CsKIn₂F₆ (R3) | DFT-PBEsol | electron effective mass: 0.67 electron masses
HfS₂Cl₂ (C2/m) | optB86b-vdW (remark: doubtful) | electron effective mass: 2.32 electron masses
BaHfAsPO₈ (Cm) | LAK | electron effective mass: 0.57 electron masses
Cs2TeCl4Br2 (I4/mmm) | OFR2 | electron effective mass: 0.67 electron masses
SrPbZn₂O₂S₂ (P3m1), free-standing 2D crystal, 1 monolayer | rev-vdW-DF2 | electron effective mass: 0.73 electron masses
Y₃In₃SeS₅ (Cm) | DFT-PBEsol (remark: doubtful) | electron effective mass: 0.37 electron masses
Au₂SeCl₂ (P-1) | TM (remark: doubtful: the gap is so narrow that the bands may be inverted) | electron effective mass: 0.58 electron masses
NbIrPb (F-43m) | DFT-HSE06 | electron effective mass: 0.27 electron masses
Mo₄S₅Se₂Te (Pm), free-standing 2D crystal, 3L | DFT (LDA) | electron effective mass: 0.84 electron masses
CuGaSi₂O₆ (R3) | DFT-r2SCAN | electron effective mass: 0.37 electron masses
Ge₂SnF₈ (C2/m), free-standing 2D crystal, 1 monolayer | r2SCAN+rVV10 | electron effective mass: 0.70 electron masses
CaInClBr₂ (Cmcm) | DFT-r2SCAN | electron effective mass: 2.13 electron masses
Fr₂Sb₃ (Fmmm) | DFT-r2SCAN (remark: doubtful) | electron effective mass: 0.53 electron masses
Ga₄SiGeSe₂ (I-4) | vdW-DF3-opt1 | electron effective mass: 0.04 electron masses
InGeTe3 (P-31m) | vdW-DF-cx (remark: doubtful: the gap is so narrow that the bands may be inverted) | electron effective mass: 0.34 electron masses
RbLiCdS2 (C2/m) | DFT-PBEsol | electron effective mass: 0.26 electron masses